Calculated properties

crystal  symmetry  case  theory  remark  result  experiment
rhombohedral Li4Co3AlO8  R-3m  -  DFT (r2SCAN)  -  maximum spin magnetic moment on a single atom 0.000 μB  -
CoTa2O6  P42/mnm  spins alternating (001) planes  DFT (r2SCAN)  -  maximum spin magnetic moment on a single atom 2.687 μB; E − E(FM start) 1.42 meV per Co atom  -
cubic Cr3NiAl2C  Fd-3m  -  DFT-PBE  -  maximum spin magnetic moment on a single atom 1.130 μB  -
monoclinic EuSr2WO6  P21/c  -  PBE+U  -  maximum spin magnetic moment on a single atom 6.700 μB  -
monoclinic V2CrMnO6  P21/m  -  DFT (r2SCAN)  -  maximum spin magnetic moment on a single atom 4.470 μB  -
orthorhombic K2GdNb5O15  Cmmm  -  PBE+U  -  maximum spin magnetic moment on a single atom 6.830 μB  -
orthorhombic GdRu2SiC  Cmcm  -  PBE+U  -  maximum spin magnetic moment on a single atom 6.880 μB  -
monoclinic Ag3Fe2CoO6  C2/m  -  DFT (r2SCAN)  -  maximum spin magnetic moment on a single atom 4.090 μB  -
rhombohedral lithium iron(III) oxide (LiFeO2)  R3m  -  r²SCAN+rVV10  not the ground state  maximum spin magnetic moment on a single atom 4.092 μB  LiFeO2 (tetragonal, I41/amd): ordered moment = 4.5 μB (for Fe, 77 K)
rhombohedral BiFeO3  R3c  -  DFT (LDA)  -  maximum spin magnetic moment on a single atom 3.523 μB  ordered moment = 3.75 μB (R3c, for Fe)
hexagonal NbMoCo6  P-6m2  -1.5% uniaxial strain along [0001]  LDA (VWN)  -  maximum spin magnetic moment on a single atom 0.000 μB  -
cubic MnHfF6  Fm-3m  -  DFT-PBEsol  -  maximum spin magnetic moment on a single atom 4.483 μB  -
tetragonal Cs3MnBr5  I4/mcm  -  DFT (LDA)  -  maximum spin magnetic moment on a single atom 4.641 μB  -
Li3Mn2FeO6  C2/m  -  PBE+U  -  maximum spin magnetic moment on a single atom 4.250 μB  -
Lu4FeGe8  Pmm2  -  DFT-PBE  -  maximum spin magnetic moment on a single atom 0.790 μB  -
tetragonal BaMn2F8  I422  -  DFT (r2SCAN)  -  maximum spin magnetic moment on a single atom 3.750 μB  -